First-principles data

Monte Carlo on r2SCAN's valleys gives SnRb₂As₂ [Ibam] (bands: r2scan, direction: fastest, kelvin: 300, field: 100, length: 50) an electron drift velocity vd at E = 100 kV/cm of 0.20 10⁷ cm/s, an ensemble-averaged electron energy at a field strength of 100 kV/cm of 0.149 eV, an average electron transit velocity for the first 50 nm traveled in a 100 kV/cm field of 0.22 10⁷ cm/s and a MC-simulated electron mobility μn along the applied field of 130 cm2/V·s.
ensemble Monte Carlo (on r2SCAN's valleys corrected by HSE06) predicts that CdBeSi₂P₄ [I4̄] has an electron drift velocity vd at E = 100 kV/cm of 1.02 10⁷ cm/s.
ensemble Monte Carlo (on r2SCAN's valleys corrected by HSE06) predicts that Ag2BeSnS4 [I-42m] has an electron drift velocity vd at E = 100 kV/cm of 1.40 10⁷ cm/s.
ensemble Monte Carlo (on r2SCAN's valleys corrected by HSE06) gives defect chalcopyrite Al₂CdTe₄ an electron drift velocity vd at E = 100 kV/cm of 0.83 10⁷ cm/s.